Simulation summary

## Al2GaRbTe5 [Cm, No. 8]
r²SCAN+rVV10 results
mean atomic volume: 34.1 Å^3/atom

## NaAu4Hg [F-43m]
r2SCAN results
formation energy per atom: -0.22 eV/atom

## Sr3O2(O2) [Cm]
r2SCAN results
magnetic moment per atom: 0.00 μB per atom

## Na2GeS3 [Cmc21, No. 36]
r2SCAN results
theoretical bandgap energy: 2.91 eV

## CuAgI2 [P4/nmm, No. 129]
HSE06 results
theoretical bandgap energy: 2.26 eV

## RbAsF6 (rubidium hexafluoroarsenate) [R-3, No. 148]
r2SCAN results
volumetric mass density: 3.79 g/cm³
energy relative to competing phases: -261 meV/atom
atomization energy per atom: 3.77 eV/atom

## KZn4SnAs2 [P4/mmm]
PBEsol results
formation energy per atom: -0.18 eV/atom

## NiZrSiAs [P4/nmm, No. 129]
r2SCAN results
remark: the magnetic order is undecided
maximum local magnetic moment: 0.39 Bohr magnetons
saturation magnetization: 0.00 T
magnitude of the spin polarization at the Fermi level: 0.0 %
energy gain of the FM state over the most stable alternative spin configuration: 0.0 meV per magnetic atom

## TlCuCdSe2 [I-4m2]
r2SCAN results
mean atomic volume: 24.5 Å^3/atom

## Na2Pd3Ge5 [Ibam]
r2SCAN results
volumetric mass density: 6.53 g/cm³
energy relative to competing phases: 49 meV/atom
atomization energy per atom: 3.68 eV/atom
DOS at the Fermi level: 0.32 per eV per atom

## VNb3B4O16 [P-4m2, No. 115]
r2SCAN results
formation energy per atom: -2.67 eV/atom

## Cu4LaPO [Cmcm, No. 63]
PBEsol, from the Fermi surface results
average plasma frequency ω_p: 3.66 eV

## WLiNaO4 [Pnma, No. 62]
r2SCAN results
theoretical lowest direct bandgap: 3.25 eV

## tetragonal zirconia
r2SCAN results
bulk modulus B_0: 189 GPa
measured: ZrO2 (ZrO2 type, 7-coordinated, P21/c): bulk modulus = 210 GPa

## PdH (palladium hydride) [R3m, No. 160]
PBEsol results
logarithmically averaged phonon energy ħω_log: 23.0 meV
intrinsic London penetration depth: 49 nm
intrinsic coherence length ξ_0: 8 nm
relative spread of the superconducting gap Δ_k across the Fermi surface: 35 %
electron–phonon coupling constant times mean square phonon energy: 1751 meV²

## Li2SiO3 (lithium metasilicate) [Cmc21, No. 36]
r2SCAN results
formation energy per atom: -2.73 eV/atom
measured: formation enthalpy = -1648.1 kJ/mol (298 K)